Simulation summary

crystal & space group & method & remark & result \\
\hline
Ce$_{3}$Tl$_{3}$Se$_{2}$STe$_{3}$ & Cm, no. 8 & r²SCAN & doubtful: the cell isn't fully relaxed & net magnetization 0.25 μB per atom \\
CaPbF$_{4}$ & P4/mmm, no. 123 & GGA-PBEsol & - & K$_{0}$ 81 GPa \\
Hf$_{4}$SiP & I422, no. 97 & r²SCAN & - & ρλ figure of merit for c-axis transport 9.708 10⁻¹⁶ Ω m² \\
Ca2O2Br3 & C2/m & HSE06 & - & cell volume per atom 26.5 Å³/atom \\
WIrTiAl & F$\bar{4}$3m, no. 216 & HSE06 & - & net magnetization 0.49 μB per atom \\
InGaBSb$_{3}$ & Imm2, no. 44 & GGA-PBEsol & - & min. optical phonon freq. at Γ (imag. as negative) 36.43 cm-1 \\
Ba$_{2}$SrMg$_{2}$P$_{4}$ & C2/m, no. 12 & GAM & - & direction-averaged hole mass m$_{h}$ (harmonic mean) 0.421 mₑ \\
Sc$_{4}$SnO$_{8}$ & C2/m, no. 12 & GGA-PBEsol & - & formation energy from the elements -3.11 eV/atom \\
NbZrCN & Pmm2, no. 25 & GGA-PBEsol & without LO-TO splitting & top zone-centre optical mode 719 cm-1 \\
Pd$_{5}$Al & P4/mmm, no. 123 & LAK & - & cell volume per atom 15.8 Å³/atom \\
Cd6Zn2SSe7 & P3m1 & r2SCAN+SOC & - & formation energy from the elements -0.77 eV/atom \\
Mo$_{3}$Ni$_{2}$ & C2/m, no. 12 & r²SCAN & without LO-TO splitting & top zone-centre optical mode 273 cm-1 \\